Q: What does DFT (r2SCAN) give for tetragonal Al2Au2Th [P4/nmm]?
A: The heat of formation is -0.77 eV/atom.

Task: estimate the r²SCAN+U result for triclinic MoK3AsF5 [P-1].
Answer: heat of formation -2.49 eV/atom

Task: estimate the r²SCAN+rVV10 result for monoclinic ScHg3Br6 [C2/m].
Answer: heat of formation -1.06 eV/atom

Q: What does DFT (r2SCAN) give for tetragonal Co2PO4 [I-42d]?
A: The heat of formation is -1.56 eV/atom.

Task: estimate the r²SCAN+rVV10 result for monoclinic CrCs2PS5 [P2_1].
Answer: heat of formation -0.94 eV/atom

Task: estimate the r²SCAN+U result for trigonal Co5Ba5O14 [P-3m1].
Answer: heat of formation -1.99 eV/atom

Q: What does r²SCAN+rVV10 give for triclinic W3Te2S15 [P1]?
A: The heat of formation is -0.35 eV/atom.

Task: estimate the r²SCAN+rVV10 result for orthorhombic GdSeI [Pmmn].
Answer: heat of formation -1.91 eV/atom